Simulation summary

Compound, Space group, System, Theory, Remark, Result
CrVO4-type vanadium(III) phosphate, -, "temperature: 300, mass of: V, mass: 109.0", "Boltzmann equation in r²SCAN, with V's mass set to 109", without scattering by spins, "mean lattice thermal conductivity at 300 K by the Boltzmann equation in r2SCAN, with one element's mass changed 18.12 W/(m K); lattice thermal conductivity in its best direction at 300 K by the Boltzmann equation in r2SCAN, with one element's mass changed 22.08 W/(m K); lattice thermal conductivity in its worst direction at 300 K by the Boltzmann equation in r2SCAN, with one element's mass changed 14.89 W/(m K); ratio of the best direction's lattice thermal conductivity to the worst's at 300 K by the Boltzmann equation in r2SCAN, with one element's mass changed 1.48; mean lattice thermal conductivity with one isotope of each element at 300 K by the Boltzmann equation in r2SCAN, with one element's mass changed 18.13 W/(m K); lattice thermal conductivity along a at 300 K by the Boltzmann equation in r2SCAN, with one element's mass changed 22.08 W/(m K)"
KVMo2Se6, P-62m, "temperature: 300, mass of: K, mass: 7.0", "Boltzmann equation in r²SCAN, with K's mass set to 7", -, "mean lattice thermal conductivity at 300 K by the Boltzmann equation in r2SCAN, with one element's mass changed 14.33 W/(m K); lattice thermal conductivity in its best direction at 300 K by the Boltzmann equation in r2SCAN, with one element's mass changed 20.97 W/(m K); lattice thermal conductivity in its worst direction at 300 K by the Boltzmann equation in r2SCAN, with one element's mass changed 1.04 W/(m K); ratio of the best direction's lattice thermal conductivity to the worst's at 300 K by the Boltzmann equation in r2SCAN, with one element's mass changed 20.14; mean lattice thermal conductivity with one isotope of each element at 300 K by the Boltzmann equation in r2SCAN, with one element's mass changed 14.93 W/(m K); mean width of the phonons, as a share of their frequency, at 300 K by the Boltzmann equation in r2SCAN, with one element's mass changed 0.99 %"
aluminum monotelluride, P6_3/mmc, "temperature: 300, mass of: Al, mass: 114.8", "Boltzmann equation in r²SCAN+rVV10, with Al's mass set to 114.8", -, "mean lattice thermal conductivity at 300 K by the Boltzmann equation in r2SCAN, with one element's mass changed 10.02 W/(m K); lattice thermal conductivity in its best direction at 300 K by the Boltzmann equation in r2SCAN, with one element's mass changed 14.32 W/(m K); lattice thermal conductivity in its worst direction at 300 K by the Boltzmann equation in r2SCAN, with one element's mass changed 1.43 W/(m K); ratio of the best direction's lattice thermal conductivity to the worst's at 300 K by the Boltzmann equation in r2SCAN, with one element's mass changed 10.00; mean lattice thermal conductivity with one isotope of each element at 300 K by the Boltzmann equation in r2SCAN, with one element's mass changed 10.19 W/(m K); mean width of the phonons, as a share of their frequency, at 300 K by the Boltzmann equation in r2SCAN, with one element's mass changed 0.78 %"
ZnBeSe2, I-42d, "temperature: 300, mass of: Be, mass: 65.4", "Boltzmann equation in r²SCAN+rVV10, with Be's mass set to 65.4", -, "mean lattice thermal conductivity at 300 K by the Boltzmann equation in r2SCAN, with one element's mass changed 18.90 W/(m K); lattice thermal conductivity in its best direction at 300 K by the Boltzmann equation in r2SCAN, with one element's mass changed 19.36 W/(m K); lattice thermal conductivity in its worst direction at 300 K by the Boltzmann equation in r2SCAN, with one element's mass changed 17.96 W/(m K); ratio of the best direction's lattice thermal conductivity to the worst's at 300 K by the Boltzmann equation in r2SCAN, with one element's mass changed 1.08; mean lattice thermal conductivity with one isotope of each element at 300 K by the Boltzmann equation in r2SCAN, with one element's mass changed 19.87 W/(m K); mean width of the phonons, as a share of their frequency, at 300 K by the Boltzmann equation in r2SCAN, with one element's mass changed 0.55 %"
chalcopyrite CuAlS2, I-42d, "temperature: 300, mass of: Cu, mass: 27.0", "Boltzmann equation in r²SCAN, with Cu's mass set to 27", -, "mean lattice thermal conductivity at 300 K by the Boltzmann equation in r2SCAN, with one element's mass changed 13.11 W/(m K); lattice thermal conductivity in its best direction at 300 K by the Boltzmann equation in r2SCAN, with one element's mass changed 13.64 W/(m K); lattice thermal conductivity in its worst direction at 300 K by the Boltzmann equation in r2SCAN, with one element's mass changed 12.85 W/(m K); ratio of the best direction's lattice thermal conductivity to the worst's at 300 K by the Boltzmann equation in r2SCAN, with one element's mass changed 1.06; mean lattice thermal conductivity with one isotope of each element at 300 K by the Boltzmann equation in r2SCAN, with one element's mass changed 13.16 W/(m K); mean width of the phonons, as a share of their frequency, at 300 K by the Boltzmann equation in r2SCAN, with one element's mass changed 1.84 %"
HgZnTe2, I-42d, "temperature: 300, mass of: Hg, mass: 65.4", "Boltzmann equation in r²SCAN+rVV10, with Hg's mass set to 65.4", -, "mean lattice thermal conductivity at 300 K by the Boltzmann equation in r2SCAN, with one element's mass changed 2.11 W/(m K); lattice thermal conductivity in its best direction at 300 K by the Boltzmann equation in r2SCAN, with one element's mass changed 2.17 W/(m K); lattice thermal conductivity in its worst direction at 300 K by the Boltzmann equation in r2SCAN, with one element's mass changed 1.99 W/(m K); ratio of the best direction's lattice thermal conductivity to the worst's at 300 K by the Boltzmann equation in r2SCAN, with one element's mass changed 1.09; mean lattice thermal conductivity with one isotope of each element at 300 K by the Boltzmann equation in r2SCAN, with one element's mass changed 2.13 W/(m K); mean width of the phonons, as a share of their frequency, at 300 K by the Boltzmann equation in r2SCAN, with one element's mass changed 2.94 %"
praseodymium oxysulfide, P-3m1, "temperature: 300, mass of: S, mass: 79.0", "Boltzmann equation in r²SCAN+rVV10, with S's mass set to 79", -, "mean lattice thermal conductivity at 300 K by the Boltzmann equation in r2SCAN, with one element's mass changed 16.83 W/(m K); lattice thermal conductivity in its best direction at 300 K by the Boltzmann equation in r2SCAN, with one element's mass changed 18.95 W/(m K); lattice thermal conductivity in its worst direction at 300 K by the Boltzmann equation in r2SCAN, with one element's mass changed 12.60 W/(m K); ratio of the best direction's lattice thermal conductivity to the worst's at 300 K by the Boltzmann equation in r2SCAN, with one element's mass changed 1.50; mean lattice thermal conductivity with one isotope of each element at 300 K by the Boltzmann equation in r2SCAN, with one element's mass changed 16.98 W/(m K); mean width of the phonons, as a share of their frequency, at 300 K by the Boltzmann equation in r2SCAN, with one element's mass changed 1.00 %"
Rb2GaAlSn4, Cc, "temperature: 300, mass of: Rb, mass: 39.1", "Boltzmann equation in r²SCAN, with Rb's mass set to 39.1", -, "mean lattice thermal conductivity at 300 K by the Boltzmann equation in r2SCAN, with one element's mass changed 0.64 W/(m K); lattice thermal conductivity in its best direction at 300 K by the Boltzmann equation in r2SCAN, with one element's mass changed 0.72 W/(m K); lattice thermal conductivity in its worst direction at 300 K by the Boltzmann equation in r2SCAN, with one element's mass changed 0.53 W/(m K); ratio of the best direction's lattice thermal conductivity to the worst's at 300 K by the Boltzmann equation in r2SCAN, with one element's mass changed 1.37; mean lattice thermal conductivity with one isotope of each element at 300 K by the Boltzmann equation in r2SCAN, with one element's mass changed 0.64 W/(m K); mean width of the phonons, as a share of their frequency, at 300 K by the Boltzmann equation in r2SCAN, with one element's mass changed 5.06 %"
MgZnS2, P-4m2, "temperature: 300, grain: 20, mass of: Zn, mass: 24.3", "Boltzmann equation in r²SCAN+rVV10, with Zn's mass set to 24.3", -, "mean lattice thermal conductivity at 300 K by the Boltzmann equation in r2SCAN, with one element's mass changed 34.03 W/(m K); lattice thermal conductivity in its best direction at 300 K by the Boltzmann equation in r2SCAN, with one element's mass changed 35.43 W/(m K); lattice thermal conductivity in its worst direction at 300 K by the Boltzmann equation in r2SCAN, with one element's mass changed 31.23 W/(m K); ratio of the best direction's lattice thermal conductivity to the worst's at 300 K by the Boltzmann equation in r2SCAN, with one element's mass changed 1.13; mean lattice thermal conductivity with one isotope of each element at 300 K by the Boltzmann equation in r2SCAN, with one element's mass changed 35.75 W/(m K); mean width of the phonons, as a share of their frequency, at 300 K by the Boltzmann equation in r2SCAN, with one element's mass changed 0.68 %"
ZnBeO2, I-42d, "temperature: 300, mass of: Be, mass: 65.4", "Boltzmann equation in r²SCAN, with Be's mass set to 65.4", -, "mean lattice thermal conductivity at 300 K by the Boltzmann equation in r2SCAN, with one element's mass changed 29.82 W/(m K); lattice thermal conductivity in its best direction at 300 K by the Boltzmann equation in r2SCAN, with one element's mass changed 31.73 W/(m K); lattice thermal conductivity in its worst direction at 300 K by the Boltzmann equation in r2SCAN, with one element's mass changed 26.00 W/(m K); ratio of the best direction's lattice thermal conductivity to the worst's at 300 K by the Boltzmann equation in r2SCAN, with one element's mass changed 1.22; mean lattice thermal conductivity with one isotope of each element at 300 K by the Boltzmann equation in r2SCAN, with one element's mass changed 31.11 W/(m K); mean width of the phonons, as a share of their frequency, at 300 K by the Boltzmann equation in r2SCAN, with one element's mass changed 1.21 %"
Cs4HgGa12Sb6P4, I-42m, "temperature: 300, mass of: Cs, mass: 69.0", "Boltzmann equation in r²SCAN, with Cs's mass set to 69", -, "mean lattice thermal conductivity at 300 K by the Boltzmann equation in r2SCAN, with one element's mass changed 2.24 W/(m K); lattice thermal conductivity in its best direction at 300 K by the Boltzmann equation in r2SCAN, with one element's mass changed 2.30 W/(m K); lattice thermal conductivity in its worst direction at 300 K by the Boltzmann equation in r2SCAN, with one element's mass changed 2.13 W/(m K); ratio of the best direction's lattice thermal conductivity to the worst's at 300 K by the Boltzmann equation in r2SCAN, with one element's mass changed 1.08; mean lattice thermal conductivity with one isotope of each element at 300 K by the Boltzmann equation in r2SCAN, with one element's mass changed 2.25 W/(m K); mean width of the phonons, as a share of their frequency, at 300 K by the Boltzmann equation in r2SCAN, with one element's mass changed 1.46 %"
Mg2W3O8, P6_3mc, "temperature: 300, mass of: W, mass: 27.0", "Boltzmann equation in r²SCAN, with W's mass set to 27", -, "mean lattice thermal conductivity at 300 K by the Boltzmann equation in r2SCAN, with one element's mass changed 25.35 W/(m K); lattice thermal conductivity in its best direction at 300 K by the Boltzmann equation in r2SCAN, with one element's mass changed 30.33 W/(m K); lattice thermal conductivity in its worst direction at 300 K by the Boltzmann equation in r2SCAN, with one element's mass changed 15.41 W/(m K); ratio of the best direction's lattice thermal conductivity to the worst's at 300 K by the Boltzmann equation in r2SCAN, with one element's mass changed 1.97; mean lattice thermal conductivity with one isotope of each element at 300 K by the Boltzmann equation in r2SCAN, with one element's mass changed 25.82 W/(m K); mean width of the phonons, as a share of their frequency, at 300 K by the Boltzmann equation in r2SCAN, with one element's mass changed 0.62 %"
Cs2Li2HfO4, C2/m, "temperature: 300, mass of: Hf, mass: 47.9", "Boltzmann equation in r²SCAN, with Hf's mass set to 47.9", -, "mean lattice thermal conductivity at 300 K by the Boltzmann equation in r2SCAN, with one element's mass changed 0.91 W/(m K); lattice thermal conductivity in its best direction at 300 K by the Boltzmann equation in r2SCAN, with one element's mass changed 1.11 W/(m K); lattice thermal conductivity in its worst direction at 300 K by the Boltzmann equation in r2SCAN, with one element's mass changed 0.69 W/(m K); ratio of the best direction's lattice thermal conductivity to the worst's at 300 K by the Boltzmann equation in r2SCAN, with one element's mass changed 1.61; mean lattice thermal conductivity with one isotope of each element at 300 K by the Boltzmann equation in r2SCAN, with one element's mass changed 0.92 W/(m K); mean width of the phonons, as a share of their frequency, at 300 K by the Boltzmann equation in r2SCAN, with one element's mass changed 6.80 %"
wurtzite BeO, P63mc, "temperature: 300, grain: 20, mass of: O, mass: 21.1", "Boltzmann equation in r²SCAN+rVV10, with O's mass set to 21.1", -, "mean lattice thermal conductivity at 300 K by the Boltzmann equation in r2SCAN, with one element's mass changed 290.55 W/(m K); lattice thermal conductivity in its best direction at 300 K by the Boltzmann equation in r2SCAN, with one element's mass changed 291.81 W/(m K); lattice thermal conductivity in its worst direction at 300 K by the Boltzmann equation in r2SCAN, with one element's mass changed 288.04 W/(m K); ratio of the best direction's lattice thermal conductivity to the worst's at 300 K by the Boltzmann equation in r2SCAN, with one element's mass changed 1.01; mean lattice thermal conductivity with one isotope of each element at 300 K by the Boltzmann equation in r2SCAN, with one element's mass changed 296.02 W/(m K); mean width of the phonons, as a share of their frequency, at 300 K by the Boltzmann equation in r2SCAN, with one element's mass changed 0.20 %"
Zn2AuGaTe4, I-42m, "temperature: 300, mass of: Au, mass: 107.9", "Boltzmann equation in r²SCAN, with Au's mass set to 107.9", -, "mean lattice thermal conductivity at 300 K by the Boltzmann equation in r2SCAN, with one element's mass changed 1.97 W/(m K); lattice thermal conductivity in its best direction at 300 K by the Boltzmann equation in r2SCAN, with one element's mass changed 2.07 W/(m K); lattice thermal conductivity in its worst direction at 300 K by the Boltzmann equation in r2SCAN, with one element's mass changed 1.76 W/(m K); ratio of the best direction's lattice thermal conductivity to the worst's at 300 K by the Boltzmann equation in r2SCAN, with one element's mass changed 1.18; mean lattice thermal conductivity with one isotope of each element at 300 K by the Boltzmann equation in r2SCAN, with one element's mass changed 1.99 W/(m K); mean width of the phonons, as a share of their frequency, at 300 K by the Boltzmann equation in r2SCAN, with one element's mass changed 2.83 %"
CsMnBi, P4/nmm, "temperature: 300, mass of: Mn, mass: 130.0", "Boltzmann equation in r²SCAN+rVV10, with Mn's mass set to 130", without scattering by spins, "mean lattice thermal conductivity at 300 K by the Boltzmann equation in r2SCAN, with one element's mass changed 1.90 W/(m K); lattice thermal conductivity in its best direction at 300 K by the Boltzmann equation in r2SCAN, with one element's mass changed 2.50 W/(m K); lattice thermal conductivity in its worst direction at 300 K by the Boltzmann equation in r2SCAN, with one element's mass changed 0.71 W/(m K); ratio of the best direction's lattice thermal conductivity to the worst's at 300 K by the Boltzmann equation in r2SCAN, with one element's mass changed 3.53; mean lattice thermal conductivity with one isotope of each element at 300 K by the Boltzmann equation in r2SCAN, with one element's mass changed 1.90 W/(m K); lattice thermal conductivity along a at 300 K by the Boltzmann equation in r2SCAN, with one element's mass changed 2.50 W/(m K)"